Relaxed structures from a DFT study of these cases:
- atomic F on the stepped Rh(211) surface; 1.4 F atoms/nm²
- subsurface interstitial F under the stepped Rh(211) surface; 1.4 F atoms/nm²
- inward diffusion of F at the stepped Rh(211) surface; 1.4 F atoms/nm²
- outward diffusion of F at the stepped Rh(211) surface; 1.4 F atoms/nm²
- the transition state for diffusion of F into the stepped Rh(211) surface; 1.4 F atoms/nm²

They can include metastable forms, forms that only their symmetry keeps from distorting, and reference structures, such as a clean host or a free molecule. Many lattices were held, and may come from another functional. Learned potentials proposed many of the starting structures, and made any amorphous part.

A slab (1 F and 56 Rh atoms), relaxed in rev-vdW-DF2 with the first 16 atoms held:
57
Lattice="8.5123 0 0 -1.7025 8.3403 0 0 0 23.6" pbc="T T F"
Rh 4.256 1.738 5.5
Rh 5.959 3.823 5.5
Rh -0.851 5.908 5.5
Rh 0.851 7.993 5.5
Rh 6.81 1.39 6.277
Rh 0 3.475 6.277
Rh 1.702 5.56 6.277
Rh 3.405 7.645 6.277
Rh 0.851 1.042 7.054
Rh 2.554 3.128 7.054
Rh 4.256 5.213 7.054
Rh 5.959 7.298 7.054
Rh 3.405 0.695 7.831
Rh 5.107 2.78 7.831
Rh 6.81 4.865 7.831
Rh 0 6.95 7.831
Rh 5.976 0.333 8.572
Rh 7.683 2.422 8.583
Rh 0.871 4.502 8.584
Rh 2.568 6.584 8.583
Rh 1.713 2.075 9.38
Rh 3.417 4.162 9.38
Rh 5.121 6.244 9.378
Rh -1.689 8.33 9.378
Rh 4.264 1.731 10.143
Rh 5.969 3.814 10.143
Rh -0.84 5.898 10.142
Rh 0.861 7.984 10.143
Rh 6.806 1.379 10.891
Rh 0.002 3.468 10.916
Rh 1.71 5.56 10.916
Rh 3.415 7.651 10.891
Rh 0.844 1.04 11.696
Rh 2.558 3.124 11.695
Rh 4.257 5.221 11.696
Rh 5.957 7.299 11.697
Rh 3.4 0.696 12.451
Rh 5.105 2.785 12.451
Rh 6.803 4.872 12.452
Rh -0.008 6.955 12.452
Rh 5.974 0.335 13.219
Rh 0.87 4.502 13.213
Rh 7.689 2.434 13.251
Rh 2.558 6.574 13.252
Rh 1.717 2.069 14.05
Rh 3.424 4.159 14.05
Rh 5.123 6.243 14.064
Rh -1.687 8.327 14.064
Rh 4.257 1.737 14.736
Rh 5.964 3.816 14.737
Rh -0.859 5.914 14.729
Rh 0.859 7.988 14.737
Rh 6.771 1.404 15.456
Rh -0.038 3.462 15.494
Rh 1.707 5.599 15.494
Rh 3.383 7.681 15.457
F 1.022 4.377 17.059

A slab (1 F and 56 Rh atoms), relaxed in rev-vdW-DF2 with the first 16 atoms held:
57
Lattice="8.5123 0 0 -1.7025 8.3403 0 0 0 23.6" pbc="T T F"
Rh 4.256 1.738 5.5
Rh 5.959 3.823 5.5
Rh -0.851 5.908 5.5
Rh 0.851 7.993 5.5
Rh 6.81 1.39 6.277
Rh 0 3.475 6.277
Rh 1.702 5.56 6.277
Rh 3.405 7.645 6.277
Rh 0.851 1.042 7.054
Rh 2.554 3.128 7.054
Rh 4.256 5.213 7.054
Rh 5.959 7.298 7.054
Rh 3.405 0.695 7.831
Rh 5.107 2.78 7.831
Rh 6.81 4.865 7.831
Rh 0 6.95 7.831
Rh 5.984 0.343 8.586
Rh 7.684 2.43 8.586
Rh 0.87 4.509 8.602
Rh 2.574 6.598 8.577
Rh 3.448 4.183 9.309
Rh 0.005 0 9.367
Rh 1.707 2.064 9.362
Rh 5.124 6.257 9.37
Rh 4.276 1.717 10.135
Rh 0.862 7.987 10.142
Rh 5.95 3.818 10.163
Rh -0.857 5.909 10.154
Rh 6.819 1.407 10.926
Rh -0.016 3.485 10.923
Rh 1.68 5.616 10.916
Rh 3.441 7.644 10.901
F 2.705 3.552 11.393
Rh 0.849 1.044 11.68
Rh 4.322 5.269 11.732
Rh 5.964 7.322 11.705
Rh 3.448 0.608 12.432
Rh 5.105 2.793 12.496
Rh 6.796 4.895 12.481
Rh -0.027 6.99 12.474
Rh 5.979 0.364 13.228
Rh 7.707 2.445 13.234
Rh 2.189 2.617 13.205
Rh 2.588 6.583 13.235
Rh 0.755 4.622 13.297
Rh 0.041 0.077 14.111
Rh 5.156 6.328 14.097
Rh 3.517 4.349 14.49
Rh 4.209 1.774 14.761
Rh 5.977 3.871 14.781
Rh -0.874 5.969 14.797
Rh 0.862 7.931 14.791
Rh 1.571 1.816 15.37
Rh 6.75 1.458 15.472
Rh 1.662 5.62 15.543
Rh 3.381 7.725 15.469
Rh -0.106 3.579 15.556

A slab (1 F and 56 Rh atoms), relaxed in rev-vdW-DF2 with the first 16 atoms held:
57
Lattice="8.5123 0 0 -1.7025 8.3403 0 0 0 23.6" pbc="T T F"
Rh 4.256 1.738 5.5
Rh 5.959 3.823 5.5
Rh -0.851 5.908 5.5
Rh 0.851 7.993 5.5
Rh 6.81 1.39 6.277
Rh 0 3.475 6.277
Rh 1.702 5.56 6.277
Rh 3.405 7.645 6.277
Rh 0.851 1.042 7.054
Rh 2.554 3.128 7.054
Rh 4.256 5.213 7.054
Rh 5.959 7.298 7.054
Rh 3.405 0.695 7.831
Rh 5.107 2.78 7.831
Rh 6.81 4.865 7.831
Rh 0 6.95 7.831
Rh 5.979 0.336 8.577
Rh 7.685 2.411 8.573
Rh 0.874 4.499 8.583
Rh 2.572 6.58 8.573
Rh 1.714 2.085 9.391
Rh 3.422 4.157 9.411
Rh 5.113 6.253 9.377
Rh -1.694 8.338 9.375
Rh 4.242 1.702 10.116
Rh 6.002 3.849 10.082
Rh -0.845 5.9 10.128
Rh 0.839 7.975 10.114
Rh 6.84 1.371 10.895
Rh -0.004 3.475 10.918
Rh 1.695 5.555 10.909
Rh 3.41 7.648 10.895
Rh 0.85 1.056 11.713
Rh 2.548 3.14 11.735
Rh 4.25 5.256 11.718
Rh 5.983 7.299 11.682
F 5.26 2.964 12.098
Rh 3.348 0.622 12.408
Rh 6.829 4.898 12.471
Rh -0.025 6.962 12.456
Rh 6.005 0.291 13.192
Rh 0.861 4.525 13.239
Rh 2.547 6.622 13.198
Rh 7.722 2.429 13.269
Rh 4.5 2.218 13.925
Rh 0.008 0.042 14.083
Rh 1.792 2.122 14.119
Rh 5.152 6.318 14.08
Rh 3.391 4.379 14.211
Rh 6.04 4.004 14.839
Rh -0.822 5.974 14.77
Rh 0.828 7.986 14.771
Rh 6.547 1.499 15.409
Rh -0.023 3.528 15.488
Rh 1.644 5.613 15.512
Rh 3.335 7.646 15.458
Rh 3.77 1.429 16.039

A slab (1 F and 56 Rh atoms), relaxed in rev-vdW-DF2 with the first 16 atoms held:
57
Lattice="8.5123 0 0 -1.7025 8.3403 0 0 0 23.6" pbc="T T F"
Rh 4.256 1.738 5.5
Rh 5.959 3.823 5.5
Rh -0.851 5.908 5.5
Rh 0.851 7.993 5.5
Rh 6.81 1.39 6.277
Rh 0 3.475 6.277
Rh 1.702 5.56 6.277
Rh 3.405 7.645 6.277
Rh 0.851 1.042 7.054
Rh 2.554 3.128 7.054
Rh 4.256 5.213 7.054
Rh 5.959 7.298 7.054
Rh 3.405 0.695 7.831
Rh 5.107 2.78 7.831
Rh 6.81 4.865 7.831
Rh 0 6.95 7.831
Rh 5.976 0.332 8.571
Rh 7.676 2.422 8.581
Rh 0.864 4.504 8.581
Rh 2.572 6.589 8.571
Rh 1.71 2.079 9.373
Rh 3.417 4.167 9.373
Rh 5.113 6.251 9.379
Rh -1.697 8.329 9.374
Rh 4.266 1.73 10.134
Rh 5.965 3.818 10.147
Rh -0.846 5.902 10.147
Rh 0.86 7.985 10.134
Rh 6.803 1.384 10.899
Rh 0.003 3.472 10.917
Rh 1.707 5.568 10.898
Rh 3.41 7.641 10.911
Rh 0.819 1.009 11.649
Rh 2.582 3.169 11.645
Rh 4.263 5.212 11.7
Rh 5.963 7.294 11.702
Rh 3.448 0.658 12.435
Rh 5.078 2.779 12.473
Rh 6.803 4.869 12.46
Rh -0.007 6.978 12.472
Rh 5.977 0.327 13.227
Rh 7.627 2.423 13.206
Rh 0.851 4.553 13.206
Rh 2.58 6.589 13.225
F 1.764 2.065 13.478
Rh 3.433 4.172 14.11
Rh 5.131 6.239 14.077
Rh -1.691 8.323 14.113
Rh 4.348 1.744 14.82
Rh 5.972 3.825 14.762
Rh -0.853 5.889 14.762
Rh 0.864 7.891 14.816
Rh -0.014 3.484 15.424
Rh 6.824 1.409 15.463
Rh 1.891 1.899 15.513
Rh 1.689 5.537 15.462
Rh 3.402 7.646 15.469

A slab (1 F and 56 Rh atoms), relaxed in rev-vdW-DF2 with the first 16 atoms held:
57
Lattice="8.5123 0 0 -1.7025 8.3403 0 0 0 23.6" pbc="T T F"
Rh 4.256 1.738 5.5
Rh 5.959 3.823 5.5
Rh -0.851 5.908 5.5
Rh 0.851 7.993 5.5
Rh 6.81 1.39 6.277
Rh 0 3.475 6.277
Rh 1.702 5.56 6.277
Rh 3.405 7.645 6.277
Rh 0.851 1.042 7.054
Rh 2.554 3.128 7.054
Rh 4.256 5.213 7.054
Rh 5.959 7.298 7.054
Rh 3.405 0.695 7.831
Rh 5.107 2.78 7.831
Rh 6.81 4.865 7.831
Rh 0 6.95 7.831
Rh 5.975 0.336 8.574
Rh 7.679 2.418 8.582
Rh 0.867 4.503 8.582
Rh 2.571 6.593 8.572
Rh 1.715 2.076 9.388
Rh 3.413 4.157 9.37
Rh 5.106 6.248 9.369
Rh -1.698 8.334 9.37
Rh 4.262 1.736 10.146
Rh 5.969 3.82 10.139
Rh -0.846 5.903 10.144
Rh 0.858 7.993 10.141
Rh 6.81 1.391 10.907
Rh 0.014 3.469 10.907
Rh 1.717 5.562 10.889
Rh 3.413 7.65 10.907
Rh 0.857 1.047 11.72
Rh 2.553 3.121 11.73
Rh 4.266 5.204 11.678
Rh 5.954 7.306 11.682
Rh -0.01 6.965 12.436
Rh 3.37 0.725 12.464
Rh 5.085 2.78 12.485
Rh 6.806 4.869 12.456
Rh 5.936 0.365 13.232
Rh 7.686 2.42 13.19
Rh 0.885 4.504 13.198
Rh 2.578 6.599 13.188
Rh 0.011 0 14.031
Rh 3.434 4.195 14.039
Rh 5.132 6.257 14.048
Rh 5.988 3.828 14.743
Rh -0.851 5.897 14.74
Rh 0.839 7.986 14.723
Rh 4.219 1.771 14.787
Rh 0.054 3.482 15.355
Rh 1.666 5.609 15.411
Rh 3.367 7.676 15.435
Rh 6.86 1.379 15.459
Rh 1.002 1.312 15.911
F 2.93 1.962 16.492

A slab (1 F and 56 Rh atoms), relaxed in rev-vdW-DF2 with the first 16 atoms held:
57
Lattice="8.5123 0 0 -1.7025 8.3403 0 0 0 23.6" pbc="T T F"
Rh 4.256 1.738 5.5
Rh 5.959 3.823 5.5
Rh -0.851 5.908 5.5
Rh 0.851 7.993 5.5
Rh 6.81 1.39 6.277
Rh 0 3.475 6.277
Rh 1.702 5.56 6.277
Rh 3.405 7.645 6.277
Rh 0.851 1.042 7.054
Rh 2.554 3.128 7.054
Rh 4.256 5.213 7.054
Rh 5.959 7.298 7.054
Rh 3.405 0.695 7.831
Rh 5.107 2.78 7.831
Rh 6.81 4.865 7.831
Rh 0 6.95 7.831
Rh 5.948 0.301 8.547
Rh 0.894 4.538 8.547
Rh 7.67 2.426 8.592
Rh 2.591 6.572 8.583
Rh 0.014 0.006 9.395
Rh 1.699 2.071 9.395
Rh 3.423 4.15 9.392
Rh 5.13 6.241 9.392
Rh 4.212 1.735 10.144
Rh -0.858 5.952 10.144
Rh 0.898 7.954 10.124
Rh 5.977 3.808 10.17
Rh 6.609 1.271 10.779
Rh 0.076 3.696 10.779
Rh 1.755 5.576 10.932
Rh 3.4 7.59 10.932
Rh 1.092 0.846 11.731
Rh 2.555 3.115 11.74
Rh 4.287 5.187 11.732
Rh 5.971 7.299 11.74
F 8.057 2.109 11.919
Rh 3.482 0.684 12.512
Rh 5.141 2.781 12.538
Rh 6.816 4.832 12.538
Rh 0.026 6.877 12.512
Rh 2.593 6.57 13.243
Rh 6.005 0.344 13.285
Rh 0.864 4.473 13.285
Rh 7.598 2.484 13.853
Rh 1.722 2.064 14.132
Rh 3.41 4.155 14.11
Rh 5.123 6.253 14.11
Rh -1.678 8.325 14.132
Rh 4.262 1.72 14.806
Rh -0.833 5.906 14.806
Rh 0.866 7.981 14.775
Rh 5.872 3.893 14.97
Rh 1.718 5.614 15.522
Rh 3.355 7.619 15.522
Rh 6.639 1.304 15.759
Rh 0.051 3.659 15.759

A slab (1 F and 56 Rh atoms), relaxed in rev-vdW-DF2 with the first 16 atoms held:
57
Lattice="8.5123 0 0 -1.7025 8.3403 0 0 0 23.6" pbc="T T F"
Rh 4.256 1.738 5.5
Rh 5.959 3.823 5.5
Rh -0.851 5.908 5.5
Rh 0.851 7.993 5.5
Rh 6.81 1.39 6.277
Rh 0 3.475 6.277
Rh 1.702 5.56 6.277
Rh 3.405 7.645 6.277
Rh 0.851 1.042 7.054
Rh 2.554 3.128 7.054
Rh 4.256 5.213 7.054
Rh 5.959 7.298 7.054
Rh 3.405 0.695 7.831
Rh 5.107 2.78 7.831
Rh 6.81 4.865 7.831
Rh 0 6.95 7.831
Rh 5.976 0.336 8.598
Rh 7.678 2.419 8.58
Rh 0.866 4.503 8.598
Rh 2.568 6.591 8.57
Rh 1.708 2.07 9.359
Rh 3.414 4.159 9.382
Rh 5.12 6.249 9.382
Rh -1.687 8.338 9.359
Rh 4.253 1.735 10.143
Rh -0.849 5.911 10.143
Rh 0.842 8.001 10.145
Rh 5.973 3.811 10.162
Rh 6.781 1.348 10.872
Rh 0.035 3.511 10.872
Rh 1.716 5.575 10.897
Rh 3.393 7.629 10.897
Rh 0.894 1.008 11.69
Rh 2.542 3.13 11.71
Rh 4.262 5.208 11.693
Rh 5.954 7.308 11.71
Rh 3.402 0.692 12.454
Rh 5.084 2.784 12.47
Rh 6.801 4.887 12.47
Rh 0.002 6.953 12.454
F 7.775 2.34 12.701
Rh 5.942 0.333 13.216
Rh 0.862 4.537 13.216
Rh 2.572 6.588 13.214
Rh 3.399 4.136 14.043
Rh 5.14 6.268 14.043
Rh 1.725 2.068 14.083
Rh -1.682 8.321 14.083
Rh 0.863 7.983 14.748
Rh 4.267 1.715 14.751
Rh 6.012 3.779 14.775
Rh -0.827 5.901 14.751
Rh 6.82 1.412 15.353
Rh -0.02 3.46 15.353
Rh 1.709 5.548 15.488
Rh 3.418 7.641 15.488
Rh 4.207 5.253 16.151

A slab (1 F and 56 Rh atoms), relaxed in rev-vdW-DF2 with the first 16 atoms held:
57
Lattice="8.5123 0 0 -1.7025 8.3403 0 0 0 23.6" pbc="T T F"
Rh 4.256 1.738 5.5
Rh 5.959 3.823 5.5
Rh -0.851 5.908 5.5
Rh 0.851 7.993 5.5
Rh 6.81 1.39 6.277
Rh 0 3.475 6.277
Rh 1.702 5.56 6.277
Rh 3.405 7.645 6.277
Rh 0.851 1.042 7.054
Rh 2.554 3.128 7.054
Rh 4.256 5.213 7.054
Rh 5.959 7.298 7.054
Rh 3.405 0.695 7.831
Rh 5.107 2.78 7.831
Rh 6.81 4.865 7.831
Rh 0 6.95 7.831
Rh 7.655 2.387 8.524
Rh 0.894 4.532 8.524
Rh 5.964 0.333 8.595
Rh 2.569 6.6 8.595
Rh 1.758 2.039 9.344
Rh 3.407 4.169 9.396
Rh 5.11 6.253 9.388
Rh -1.701 8.339 9.396
Rh 4.267 1.744 10.166
Rh 5.956 3.837 10.165
Rh -0.867 5.907 10.165
Rh 0.846 7.981 10.166
Rh 0.071 3.417 10.604
Rh 6.806 1.411 10.938
Rh 1.681 5.56 10.936
Rh 3.388 7.659 10.93
Rh 0.837 1.056 11.735
Rh 2.538 3.139 11.735
Rh 4.185 5.234 11.714
Rh 5.923 7.363 11.714
Rh 3.377 0.717 12.488
Rh 5.111 2.795 12.505
F -0.365 3.774 12.504
Rh 6.558 5.07 12.534
Rh -0.016 6.944 12.505
Rh 5.925 0.31 13.262
Rh 2.581 6.642 13.262
Rh 7.609 2.154 13.566
Rh 1.114 4.623 13.568
Rh 1.739 2.054 14.12
Rh 3.511 4.15 14.168
Rh 5.052 6.299 14.162
Rh -1.664 8.24 14.17
Rh 4.268 1.732 14.798
Rh 6.015 3.792 14.82
Rh -0.811 5.856 14.819
Rh 0.858 7.981 14.798
Rh 0.009 3.465 15.588
Rh 3.345 7.693 15.584
Rh 6.724 1.287 15.677
Rh 1.784 5.664 15.678

A slab (1 F and 56 Rh atoms), relaxed in rev-vdW-DF2 with the first 16 atoms held:
57
Lattice="8.5123 0 0 -1.7025 8.3403 0 0 0 23.6" pbc="T T F"
Rh 4.256 1.738 5.5
Rh 5.959 3.823 5.5
Rh -0.851 5.908 5.5
Rh 0.851 7.993 5.5
Rh 6.81 1.39 6.277
Rh 0 3.475 6.277
Rh 1.702 5.56 6.277
Rh 3.405 7.645 6.277
Rh 0.851 1.042 7.054
Rh 2.554 3.128 7.054
Rh 4.256 5.213 7.054
Rh 5.959 7.298 7.054
Rh 3.405 0.695 7.831
Rh 5.107 2.78 7.831
Rh 6.81 4.865 7.831
Rh 0 6.95 7.831
Rh 5.974 0.334 8.581
Rh 7.68 2.415 8.587
Rh 0.865 4.5 8.576
Rh 2.566 6.592 8.576
Rh 1.712 2.08 9.371
Rh 3.42 4.163 9.377
Rh 5.116 6.246 9.379
Rh -1.696 8.331 9.373
Rh 4.261 1.738 10.144
Rh -0.848 5.899 10.146
Rh 0.85 7.986 10.135
Rh 5.977 3.815 10.151
Rh 6.8 1.373 10.902
Rh 0.009 3.475 10.912
Rh 1.699 5.549 10.885
Rh 3.394 7.638 10.893
Rh 0.873 1.034 11.656
Rh 2.536 3.137 11.697
Rh 4.263 5.208 11.697
Rh 5.955 7.309 11.696
Rh 0.012 6.963 12.437
Rh 3.395 0.717 12.454
Rh 5.125 2.786 12.462
Rh 6.818 4.846 12.464
Rh 5.927 0.309 13.203
Rh 0.857 4.521 13.215
Rh 2.575 6.589 13.202
F 7.913 2.029 13.393
Rh 1.728 2.113 14.089
Rh 3.422 4.184 14.068
Rh 5.102 6.25 14.068
Rh -1.671 8.263 14.067
Rh 4.203 1.803 14.729
Rh 5.994 3.86 14.711
Rh -0.855 5.934 14.719
Rh 0.867 8.002 14.736
Rh 6.853 1.543 15.316
Rh 0.004 3.596 15.459
Rh 1.674 5.6 15.456
Rh 3.382 7.583 15.492
Rh 5.107 1.195 16.962
